Calculated properties

[rev-vdW-DF2] loss of one H atom from adsorbed CH2OH to the Mo(111) surface, leaving CHOH* and H*: C-H distance in the transition state (breaking bond) = 1.66 Å, magnitude of the transition state's imaginary frequency (rigid slab) = 861 cm-1, net Bader charge on the adsorbate in the transition state = -0.82 e, zero-point correction to the forward barrier = -0.15 eV
[r2SCAN with semicore states] amorphous InGaZnO4 of low density (5.53 g/cm³), O atom (bonded to 3 In and 1 Zn at 2.00 to 2.17 Å), defect-free, quenched sample 1 (remark: such values missed their lab check; a learned potential made the glass; the sign means little, as η is near 1): quadrupole coupling C_Q of ¹⁷O = -1.71 MHz
[DD-PBE0 on HSE06 geometries] β-trisilicon tetranitride (space group P63/m), C–B complex (CSi–BSi), net charge +1, S = 1 spin state, roughly Cs-symmetric: net spin on all the B atoms = -0.02 electrons, net spin on all the C atoms = 0.00 electrons, net spin on all the N atoms = 2.00 electrons, net spin on all the Si atoms = 0.02 electrons
[DD-r2SCAN] corundum (aluminum(III) oxide), Co at an interstitial site (Co_i), total spin moment of 0 μB in the -1 charge state and 1 μB in the -2 charge state: mass-weighted displacement ΔQ between the charge states (-1/-2) = 8.17 amu^½ Å, largest displacement of an atom between the charge states (-1/-2) = 0.83 Å
[PBEsol on HSE06 geometries] quartz (silicon(IV) oxide) (space group P3221), B at the Si position (BSi), charge 0, spin 1/2, about C1 symmetry, nucleus: O with 1 Si at 1.66 Å, with the most spin: isotropic ¹⁷O hyperfine coupling a = -21.8 MHz, axial ¹⁷O hyperfine coupling b (A∥ = a + 2b) = -118 MHz, quadrupole coupling eQVzz/h of ¹⁷O = -13.4 MHz, net spin on the atom (in its Voronoi cell) = 0.816 electrons
[rev-vdW-DF2//r2SCAN+rVV10] defective α-AlF3(01-12) surface with one AlF3 added as an ad-unit, reaction Al(Me2amd)* + F* + H(Me2amd)(g) → Al(Me2amd)2* + HF(g) (Me2amd = N,N'-dimethylacetamidinate) at the added Al atom (originally bonded to 5 F), 1.92 nm^2 surface supercell (remark: not checked against measurements; a state may be metastable): reaction energy of the ligand's uptake = -0.12 eV
[rev-vdW-DF2] reaction 4/3 AlH3(N(CH3)3)(g) + 1/2 [RuCl4]2(g) → Ru(s) + 4/3 AlCl3(g) + 4/3 N(CH3)3(g) + 2 H2(g) (remark: this method missed its lab check, putting depositions too far uphill): electronic reaction energy = -5.36 eV, reaction free energy with each gas at 1 bar (200 °C) = -7.17 eV, reaction free energy with each gas at 1 bar (300 °C) = -7.52 eV, reaction free energy with each gas at 1 bar (400 °C) = -7.86 eV
[HSE06] C-type scandium sesquioxide, Cu at the Sc position (CuSc), at the 8a Wyckoff position with 6 O nearest neighbours, average distance 2.12 Å (remark: this method missed its lab check on levels): emission width at 300 K (hole capture at charge -2) = 0.80 eV
[CCSD(T)//PBE0-D3(BJ)] the gas-phase reaction MgCp(NH2) → MgCp + NH2 (remark: not checked against measurements): bond dissociation enthalpy at 298 K = 349.1 kJ/mol
[r²SCAN] diffusion of Mn along the Σ11 (113)[1-10] symmetric tilt GB in fcc Cu (remark: this method missed its lab check): activation energy including any defect formation (along [1-10]) = 1.38 eV, activation energy including any defect formation (along [33-2]) = 1.78 eV, activation energy in the easiest direction minus the bulk's = -0.51 eV, activation energy in the easiest direction minus the bulk's, plus the segregation energy = -0.64 eV
[r2SCAN ΔSCF on r2SCAN+rVV10 geometries] bare, unpassivated (10-10) GaN, O atom (bonded to H and C; donating an H bond to N) of intact adsorbed acetic acid, coverage 1.01 × 10¹⁴ cm⁻² (remark: not checked against measurements; at best metastable, as a reacted form is lower): core-level O 1s binding-energy shift (relative to O bonded to H and C in gaseous AcOH) = -3.69 eV, initial-state part of the O 1s shift (relative to O bonded to H and C in gaseous AcOH) = -1.62 eV, final-state (screening) part of the O 1s shift (relative to O bonded to H and C in gaseous AcOH) = -2.07 eV
[ωB97M-V without VV10//ωB97X-D3(BJ)] gaseous SnF(NH2)3, name: triamidofluorotin (remark: not checked against measurements): mean static electronic polarizability = 9.47 Å³
[PBEsol + non-self-consistent spin-orbit coupling on rescaled r2SCAN geometries] cubic ruthenium monosilicide (space group Pm-3m), freestanding 1.9-nm-thick (100)-oriented thin film, thickness 13 atomic layers, two Si-terminated surfaces, T = 300 K, I ∥ [010] (remark: not checked against measurements): ballistic conductance per width = 16.0 G₀/nm, ballistic conductance per cross-sectional area = 0.655 ×10¹⁵ S/m², ratio to the bulk's ballistic conductance per area = 1.49, ratio to the bulk's conductivity (at the same constant relaxation time) = 0.788
[ωB97M-V//ωB97X-D3(BJ)] gas-phase dissociation RuMe(CO) → RuMe + CO (remark: not checked against measurements): bond dissociation energy at 0 K = 1.84 eV
[RPBE] Σ51 (1 1 10)[1-10] symmetric tilt grain boundary in bcc Ta (remark: the same calculation in r2SCAN missed its lab check): grain boundary energy = 1.036 J/m²
[PBE0-D3(BJ)] the gas-phase reaction Hf(OH)2 → Hf(OH) + OH: Hf-O distance to the leaving ligand in the reactant = 1.893 Å, total Wiberg-Mayer bond order to the leaving ligand = 1.12, relaxed force constant of the bond that breaks = 396 N/m, Bader charge on the leaving ligand in the reactant = -0.70 e, electronic dissociation energy to unrelaxed fragments = 558 kJ/mol